DFT results

Q: What does rVV10 give for C$_9$H$_{11}$NO$_3$ (space group No. 1)?
A: The calculated smallest direct gap is 3.419 eV.